First-principles data

[LDA] MoTi3NbN5 in #107: D(E) averaged from about 0.2 eV below to about 0.2 eV above E_F = 0.486 states/eV per atom
[PET-OMAD-S (machine-learned potential)] Ag3Cu3Sn2 in #25 (remark: without LO-TO splitting): highest optical phonon frequency at Γ = 190 cm⁻¹
[rigid-ion Morse (force field)] GeO2 (germanium(IV) oxide) in #181, on the lattice of TiO2: lowest q = 0 optical phonon frequency ν_opt (minus sign if imaginary) = 126.7 cm⁻¹
[PBEsol] Hf2ZrSnO8 in #115: conduction-band effective mass = 0.45 m_0
[r2SCAN] Ruddlesden-Popper distrontium stannate in #139, -1% biaxial strain in the (001) plane: hole effective mass m_h* harmonically averaged over directions = 1.373 m_0, E(ε) − E(0) = 2.525 meV atom⁻¹, mean in-plane stress (negative in compression) = -2.507 GPa
[GFN1-xTB (tight binding)] SnSi4C5 in #119, -0.75% biaxial strain in the (100) plane: mean atomic volume = 12 Å³ per atom
[LDA] TaVS5 in #6: mean atomic volume = 19 Å³ per atom
[SevenNet-0 (machine-learned potential)] WMo2N3 in #12, -2.4% uniaxial strain along [001]: E(ε) − E(0) = 12.22 meV atom⁻¹, uniaxial tensile stress (negative in compression) = -15.18 GPa
[PET-OMAD-S (machine-learned potential)] Mg2ZnO3 in #164, -1% uniaxial strain along [0001] (remark: without LO-TO splitting): highest optical phonon frequency at Γ = 613 cm⁻¹
[GFN1-xTB (tight binding)] CuPt-type InAlP2: mean atomic volume = 24 Å³ per atom
[r2SCAN] TlPbI3 (thallium lead triiodide) in #63: lowest q = 0 optical phonon frequency ν_opt (minus sign if imaginary) = 12.15 cm⁻¹, one-third of the trace of the high-frequency dielectric tensor = 5.878, direction-averaged n(0) = 2.424
[PBEsol] MgFeO3 in #148, +1% uniaxial strain along [0001]: magnetization M = 0.4 μ_B/atom
[PBEsol] fluorite-type chromium(IV) oxide in #225: ρ_calc = 5.528 g/cm^3, mean nearest-neighbour (NN) spacing = 2.016 angstrom, lattice constant a = 4.656 angstrom, shortest interatomic distance involving Cr = 2.016 angstrom [experiment: CrO2 (tetragonal, P42/mnm): density 4.89 g/cm³ (298 K)]
[PBE0@PBE] BAlN2 in #31: calculated direct gap E_g,dir = 6.693 eV
[PBE] La5Bi3 in #193: mean atomic volume = 35 Å³ per atom
[LDA] zinc-blende vanadium(III) nitride in #216 (remark: doubtful): formation energy = -1.2 eV atom⁻¹ [experiment: VN (B1, Fm-3m): formation enthalpy -217.3 kJ/mol]